zincblende SiGe, nearest-neighbor P(Si)–Sn(Ge) pair, ordered alloy structure by DFT-r2SCAN (remark: P_Si–Sn_Ge(+1) can rearrange into a lower defect) -> energy of the lowest-lying structure found with net charge +1 and pair distance 4.6 Å, referenced to the closest pair 0.21 eV
monoclinic Ga₂Y₄O₉ in P2₁/c, Cr(Ga) defect, on the 4e position, fractional coordinates 0.45, 0.17, 0.12 by r2SCAN with HSE06 band edges -> luminescence band width at 300 K for capture of a hole by the defect with charge 0 0.79 eV
tetragonal PtMgLaGe₂(001) in I-4m2, terminated by half a plane of La, with Ge beneath by DFT-r2SCAN -> surface relaxation Δz of the outer La atoms (relative to the slab center, outward positive) -0.38 angstrom
tetragonal AlHg₂AgTe₄ in I-42m, Ag(Hg) defect, at the allowed chemical potentials that minimize its formation energy by r2SCAN+rVV10 with HSE06 band edges -> formation energy at the VBM for charge state 0 0.64 eV, formation energy at the VBM for charge state -1 0.69 eV
Ag2CrO2(PO4) in C2/m by r2SCAN+U -> total magnetic moment per atom 0.10 Bohr magnetons per atom
monoclinic HfO2 in P21/c, Zr on Hf's site next to a vacancy of Hf by DFT-HSE06 (remark: the host may rearrange around Zr_Hf–v_Hf(+1); a lower state of Zr_Hf–v_Hf(+1) may be missing; the host may rearrange around Zr_Hf–v_Hf(0)) -> E(1+/0) - E_VBM 0.74 eV, E_CBM - E(1+/0) 4.95 eV
Zn2Ni3O8 in C2/m, (100) surface, ending in Zn over 4 O, from the bulk band edges by DFT-HSE06 -> VBM depth below vacuum 7.83 eV
Sc₃.₈₇₅As₀.₁₂₅C₃ in I-43d, statistically disordered mixed crystal by DFT-r2SCAN -> average Sc–C nearest-neighbor distance 2.26 angstrom, average As–C nearest-neighbor distance 2.03 angstrom
tetragonal Al₂MgSiN₄ in I-42m, Si(Al) defect by DFT-HSE06 -> E(1+/0) - E_VBM 4.40 eV, E_CBM - E(1+/0) 0.08 eV
orthorhombic YLaTe₃ in Cmcm, v(La) defect by r2SCAN+rVV10 with HSE06 band edges (remark: further charges may be stable) -> E(2−/3−) - E_VBM 0.54 eV, E_CBM - E(2−/3−) 0.03 eV
Hf0.75Zr0.25SiO4 in I41/amd, random alloy by DFT-HSE06 -> calculated band gap 6.69 eV
GdH3 in P-3c1, (10-10) surface, ending in GdH3 over H, from the bulk band edges by DFT-r2SCAN -> VBM depth below vacuum 2.74 eV